First-principles data

Formula & Symmetry & Functional & Result \\
\hline
Na$_2$Tl$_2$Se$_3$ & C2/m, monoclinic & r²SCAN+rVV10 & energy above hull (E$_{hull}$) 72 meV/atom; cohesive energy 2.85 eV atom⁻¹; density ρ 5.39 g/cm3; formation energy per atom including spin-orbit coupling -0.677 eV atom⁻¹ \\
Ti4CuGe3 & I4/mcm & DFT (r2SCAN) & volume per atom 15.2 Å3/atom \\